Computed values

Q: What does LDA give for Pd7Zn [Fm-3m]?
A: The theoretical band gap is 0.0 eV.

Task: estimate the r²SCAN result for AsBaRu [P4/nmm] (remark: without LO-TO splitting).
Answer: top zone-centre optical mode 266 cm^-1

Task: estimate the SevenNet-l3i5 (machine-learned potential) result for AgF5Rb2 [P4/mmm].
Answer: bulk modulus K 17 GPa

Task: estimate the r²SCAN result for CuHfSn [P63mc] ([1-100] axis strained uniaxially by +2%).
Answer: electronic density of states near the Fermi level (within about 0.2 eV) 0.351 states/eV per atom, energy relative to the unstrained structure 3.558 meV per atom and uniaxial stress (tension positive) 3.022 GPa

Q: What does r²SCAN give for Cs2S2Te [Cmc21]?
A: The electron effective mass is 0.61 m₀.

Task: estimate the LC-ωPBE result for Sc2Se3 [P21/m].
Answer: theoretical E_g (direct) 6.192 eV
When Sc2Se3 (Fddd) is measured, the band gap is 2.13 eV.

Q: What does r²SCAN+D3(BJ) give for GePbS6Se2Zr2 [Cm] (+1% (100) biaxial strain)?
A: The volume is 24 Å³/atom.

Q: What does r²SCAN+D3(BJ) give for MoNbS6Ti [P3m1]?
A: The electronic density of states near the Fermi level (within about 0.2 eV) is 0.436 states/eV per atom.